Calculated properties

moganite (SiO2), (001)-oriented surface, d_slab = 13.7 Å / GGA-PBEsol / surface energy per unit area: 2.20 J m⁻²; vs lab value: SiO2 (phase not stated): mean surface energy = 0.2577 J/m² (powder, filler surface in air, sum of dispersion and polar components, gravimetric wetting measurement)
h-BN-type MgO, (11-20)-oriented surface, d_slab = 8.8 Å / r²SCAN+D3(BJ) (remark: doubtful: it includes the strain energy of another functional's geometry) / surface energy per unit area: 1.58 J m⁻²; vs lab value: MgO (Fm-3m): mean surface energy = 1 J/m² (298 K, in vacuum)
monoclinic WMgO4, (001)-oriented surface, d_slab = 4.9 Å / GGA-PBEsol / surface energy per unit area: 0.98 J m⁻²
AlB2N3 (space group Cm), (010) surface, 5.3 Å film / PET-MAD-S 1.6 (machine-learned potential) / surface energy per unit area: 1.54 J m⁻²
Y2O3 (space group #167), (0001)-oriented surface, d_slab = 5.1 Å / GGA-PBE / surface energy per unit area: 1.27 J m⁻²; vs lab value: Y2O3 (cubic, Ia-3): mean surface energy = 1.66 J/m² (surface enthalpy)
β-AlCo, (110)-oriented surface, d_slab = 12.1 Å / MEAM (force field) / surface energy per unit area: 1.77 J m⁻²
Pt, (111)-oriented surface, d_slab = 6.9 Å / MACE-MPA-0 (machine-learned potential) / surface energy per unit area: 1.56 J m⁻²; vs lab value: Pt (Fm-3m): mean surface energy = 2.28 J/m² (solid at melting point)
PtPd3Te4 (space group #164), (10-10)-oriented surface, d_slab = 10.8 Å / DFT-LDA (remark: doubtful: it includes the strain energy of another functional's geometry) / surface energy per unit area: 0.66 J m⁻²
Co2GeSi (space group P21), (001) surface, 9.1 Å film / GGA-PBEsol (remark: doubtful: it includes the strain energy of another functional's geometry) / surface energy per unit area: 2.23 J m⁻²
Fe3Mn2 (space group #12), (100)-oriented surface, d_slab = 3.5 Å / DFT-LDA (remark: doubtful) / surface energy per unit area: 3.78 J m⁻²
ordered Sc0.75In0.25N (space group #166), (11-20)-oriented surface, d_slab = 6.4 Å / GGA-PBEsol / surface energy per unit area: 2.35 J m⁻²
Al2Ru (space group #139), (100)-oriented surface, d_slab = 9.5 Å / GGA-PBE / surface energy per unit area: 2.44 J m⁻²
CaLi2SiO4 (space group #121), (100)-oriented surface, d_slab = 12.6 Å / GGA-PBEsol / surface energy per unit area: 1.07 J m⁻²
GaAl2P2As (space group #156), (11-20)-oriented surface, d_slab = 7.8 Å / GGA-PBEsol / surface energy per unit area: 0.87 J m⁻²
β-Sn (space group I41/amd), (100) surface, 5.9 Å film / SevenNet-l3i5 (machine-learned potential) / surface energy per unit area: 0.21 J m⁻²; vs lab value: Sn (I41/amd): mean surface energy = 0.68 J/m² (solid at melting point)
ordered Cd0.5Zn0.5S (space group #156), (11-20)-oriented surface, d_slab = 3.9 Å / PET-OMAD-S (machine-learned potential) / surface energy per unit area: 0.33 J m⁻²